Rb2UI5Cl (I4mm, no. 107) was studied in r2SCAN+U, where its formation energy equals -1.53 eV per atom.
Within DFT-r2SCAN, Sc12MgCo6 (Im-3, no. 204) is found to have a formation energy of -0.12 eV per atom.
Within DFT-r2SCAN, SrMgPdZn (R3m) is found to have a formation energy of -0.45 eV per atom.
Ca6SbSe4 (Cmcm, no. 63) was studied in r2SCAN+rVV10, where its formation energy equals -1.94 eV per atom.
Sc3PtSi3 (C2/m, no. 12) was studied in DFT-r2SCAN, where its formation energy equals -1.03 eV per atom.
VCrMn2 (P4/mmm, no. 123) was studied in DFT-r2SCAN, where its formation energy equals -0.14 eV per atom.
K2ZnSi (Cmcm, no. 63) was studied in DFT-r2SCAN, where its formation energy equals -0.10 eV per atom.
Within DFT-r2SCAN, SrSnO3 (C2221, no. 20) is found to have a formation energy of -2.37 eV per atom.
TmPtSb (F-43m) was studied in DFT-r2SCAN, where its formation energy equals -1.38 eV per atom.
Pd5AuAl3 (P63/mcm, no. 193) was studied in DFT-r2SCAN, where its formation energy equals -0.71 eV per atom.
Ba8IrAu2 (C2/m, no. 12) was studied in DFT-r2SCAN, where its formation energy equals -0.39 eV per atom.
Within r2SCAN+U, Cs2TlFeO4 (I-4) is found to have a formation energy of -1.43 eV per atom.
K2ScPuO4 (P2/m, no. 10) was studied in DFT-r2SCAN, where its formation energy equals -2.83 eV per atom.
Fr2NaCoF6 (C2/m, no. 12) was studied in r2SCAN+U, where its formation energy equals -2.72 eV per atom.
Ca3Zn2Si4 (C2/m, no. 12) was studied in DFT-r2SCAN, where its formation energy equals -0.51 eV per atom.
RbNa6Hg4 (P-6m2, no. 187) was studied in DFT-r2SCAN, where its formation energy equals -0.19 eV per atom.
Ca4Hg3Sb (I4/mmm, no. 139) was studied in DFT-r2SCAN, where its formation energy equals -0.76 eV per atom.
beta-NaTiP2O7 was studied in r2SCAN+U, where its formation energy equals -2.74 eV per atom.
Within r2SCAN+U, Cr2(SO4)3 (P21/c, no. 14) is found to have a formation energy of -1.79 eV per atom. Experimentally, Cr2(SO4)3 (R-3) has a formation enthalpy of -2931 kJ/mol (298 K).
Within DFT-r2SCAN, LaPtCuGa2 (P4/nmm) is found to have a formation energy of -0.80 eV per atom.
K3LaBi2O6 (P-3m1, no. 164) was studied in DFT-r2SCAN, where its formation energy equals -1.97 eV per atom.
Ba3TiAs3 (Cmce, no. 64) was studied in r2SCAN+rVV10, where its formation energy equals -1.29 eV per atom.
Within DFT-r2SCAN, Na3IrF6 (P21/c, no. 14) is found to have a formation energy of -2.47 eV per atom.
Within DFT-r2SCAN, LaNiAuAl5 (Imm2, no. 44) is found to have a formation energy of -0.60 eV per atom.